| Compound | Space group | Case | Functional | Remark | Result |
|---|---|---|---|---|---|
| SnCuGe | F-43m | - | AM05 | doubtful | DOS near E_F (about ±0.2 eV) 0.485 states/eV per atom; mean Fermi speed 10.04 10⁵ m/s |
| Ba2CaNbO6 | C2/m | uniaxial [100] strain of -1.5% | LAK | - | DOS near E_F (about ±0.2 eV) 0.922 states/eV per atom |
| CaCu4As2 | R-3m | [0001], [1-100] shear strain component = +4.5% | HISS | - | DOS near E_F (about ±0.2 eV) 0.080 states/eV per atom; strain-induced change in total energy 2.357 meV/atom; τ 1.101 GPa |
| MoWGe4 | Cmmm | - | LDA | - | DOS near E_F (about ±0.2 eV) 0.275 states/eV per atom |
| RhIr2Al4 | R-3m | - | r2SCAN+SOC | - | DOS near E_F (about ±0.2 eV) 0.399 states/eV per atom |
| NbO | Pm-3m | uniaxial [111] strain of +0.5% | r2SCAN | - | DOS near E_F (about ±0.2 eV) 0.334 states/eV per atom; strain-induced change in total energy 0.300 meV/atom; tension-positive uniaxial stress 1.552 GPa |
| Ag2Ru5 | I4/mmm | - | N12 | - | DOS near E_F (about ±0.2 eV) 1.090 states/eV per atom |
| MgYCu2Si2 | P-3m1 | - | HSE06 | - | DOS near E_F (about ±0.2 eV) 0.300 states/eV per atom |